EAM (force field) run on CoCuAl2 [Fm-3m] (remark: without LO-TO splitting) finished: highest Γ-point phonon frequency = 274 cm^-1
PET-OMAD-S (machine-learned potential) run on Hf4SbAsP2 [P-6m2] (remark: without LO-TO splitting) finished: highest Γ-point phonon frequency = 384 cm^-1
Stillinger-Weber (force field) run on Cd3ZnSTe3 [R3m] (remark: without LO-TO splitting) finished: highest Γ-point phonon frequency = 341 cm^-1
r²SCAN run on Zr3RuO [Cmcm] (remark: without LO-TO splitting) finished: highest Γ-point phonon frequency = 390 cm^-1
SevenNet-0 (machine-learned potential) run on Ti3MoGa2 [P4/mmm] (remark: without LO-TO splitting) finished: highest Γ-point phonon frequency = 223 cm^-1
rVV10 run on Hf2PtSe4Te2 [Cm] (remark: without LO-TO splitting) finished: highest Γ-point phonon frequency = 222 cm^-1
PET-MAD-S 1.6 (machine-learned potential) run on RaFAt [P4/nmm] (remark: without LO-TO splitting) finished: highest Γ-point phonon frequency = 202 cm^-1
GGA-PBEsol run on GaAlNAs [P2221] (remark: without LO-TO splitting) finished: highest Γ-point phonon frequency = 537 cm^-1